Calculated properties

* PtCu₅Ni [P1]: DFT-PBEsol E_f -0.06 eV/atom
* SrCaPtAl [R3m]: MACE-MPA-0 (machine-learned potential) lowest optical-branch frequency at the BZ center (negative for an imaginary mode) 80.77 1/cm
* bismuth tungstate [P4₂/mnm], neutral hydrogen interstitial, 36-atom cell: HISS calculated widest DOS gap near the Fermi level EF 2.964 eV, calculated ε(lowest unoccupied) − ε(highest occupied) 2.964 eV, net spin magnetization integrated over the cell 1 Bohr magnetons, maximum atom-resolved spin moment 0.788 Bohr magnetons
* (010) GaBiO₄ surface [Cmmm], 10.1 Å film: v2-sregTM ionisation energy 7.73 eV
* (110) Hf₂Zr₃C₂N₃ surface [I4/mmm], 9.2 Å film: r²SCAN+SOC (remark: doubtful: it includes the strain energy of another functional's geometry) surface energy per unit area 1.62 J m-2
* L12 TiCo₃: rev-vdW-DF2 electronic DOS in a window of about ±0.4 eV centered on the Fermi energy 1.289 states/eV per atom, spin polarization around the Fermi energy -45.30 %, maximum atom-resolved spin moment 0.970 Bohr magnetons
* HfIr₅Al₄ [P4/mmm]: DFT-HSE06 electronic DOS in a window of about ±0.2 eV centered on the Fermi energy 0.137 states/eV per atom
* Li2IrSi3 [P63/mmc], (10-10) surface, 4.3 Å film: DFT-HSE06 (remark: doubtful: it includes the strain energy of another functional's geometry) surface energy per unit area 0.97 J m-2
* orthorhombic silicon disulfide: DD-RSH-CAM calculated widest DOS gap near the Fermi level EF 5.147 eV, calculated ε(lowest unoccupied) − ε(highest occupied) 5.147 eV
* Ti₃Rh₆FeCo₂ [C2/m]: PET-OMat-S (machine-learned potential) (remark: not the ground state) V/N 13.5 A^3/atom
* MgAgP [F-43m], (110) surface, 8.6 Å film: DFT-HSE06 calculated lowest direct bandgap 0.789 eV
* Pd3S [Cmcm]: TM electronic DOS in a window of about ±0.4 eV centered on the Fermi energy 0.554 states/eV per atom
* (100) TaAlB surface [Cmcm], 8.2 Å film: DFT-PBEsol electronic DOS in a window of about ±0.2 eV centered on the Fermi energy 0.669 states/eV per atom
* Ni₅SiSe₂ [I4/mmm], freestanding sheet, 2 layers: HSE06+D3(BJ) work function Φ 4.90 eV
* Al₄P₂AsSb [Amm2], neutral vacant phosphorus site, 48-atom cell, from the pure elements: PET-OMat-S (machine-learned potential) defect formation enthalpy ΔHf 3.37 eV
* Sc3Au2AlZn3 [Cm]: r²SCAN-L (remark: doubtful: it includes the strain energy of another functional's geometry) mixing energy relative to Sc₃Au₂Zn₄ and Sc₃Au₂Al₄ in the C2/m structure -6.657 meV atom⁻¹
* Al₄Zr₄TeSe₃ [I4mm]: DFT-PBEsol E_f -0.38 eV/atom
* Hf₂TiVO₈ [Pmmm], neutral vacant oxygen site (next to 1 Hf and 2 Ti), 36-atom cell: DFT-r2SCAN average outward relaxation of the first-neighbor shell around the defect 0.328 Å, largest displacement magnitude among host-lattice atoms 0.426 Å
* (11-20) YTlSSe surface [P6₃mc], 6.0 Å film: r²SCAN+SOC (remark: doubtful: it includes the strain energy of another functional's geometry) surface energy per unit area 0.67 J m-2
* (101) RbCo₂Se₂ surface [I4/mmm], 11.0 Å film: DFT-HSE06 (remark: doubtful) calculated Eg 0.44 eV
* anticotunnite lithium oxide: HSE12s calculated lowest direct bandgap 7.871 eV
* YRh₂PtB [P2/m], zirconium-on-yttrium substitution, 1 in 6: r²SCAN+SOC (remark: doubtful: it includes the strain energy of another functional's geometry) substitutional energy 0.83 eV
* Rb2PtTe2 [Immm], (100) surface, 6.0 Å film: r²SCAN+SOC surface energy per unit area 0.65 J m-2
* CdHgS₂ [I-42d], zinc-on-cadmium substitution, 1 in 8: PET-OMat-S (machine-learned potential) substitutional energy -0.24 eV
* (100) tetraberyllium boride surface [P4/nmm], 8.3 Å film: DFT-PBEsol surface energy per unit area 2.24 J m-2
* PbAl₂ZrO₆ [P-3m1]: r²SCAN+rVV10 E_f -2.79 eV/atom
* (001) dibarium silicide surface [Pnma], 14.9 Å film: DFT-r2SCAN avg. NN distance rNN 3.309 Å, slab thickness between the outermost nuclei 13.51 Å, minimum interatomic distance 3.233 Å
* RbLiZnSe₂ [I-4m2], neutral vacant zinc site, 25-atom cell, from the pure elements: DFT-r2SCAN defect formation enthalpy ΔHf 3.63 eV
* Al₅SiAs₂Sb₄ [P1], close pair: PET-MAD-S 1.6 (machine-learned potential) binding energy Eb of the defect pair (negative for attraction) 0.224 eV
* Cd₃ZnSSe₃ [Pm], neutral vacant selenium site (site 3 of 3), 32-atom cell, from the pure elements: r²SCAN+D4 (remark: doubtful: it includes the strain energy of another functional's geometry) defect formation enthalpy ΔHf 2.60 eV
* CoIn₈ [P31m]: r²SCAN+rVV10 electronic DOS in a window of about ±0.4 eV centered on the Fermi energy 0.454 states/eV per atom
* ZrTi4Pt3Si8 [Pm], Co substituting for Pt (site 2 of 3), 1 in 6: DFT-HSE06 substitutional energy 1.08 eV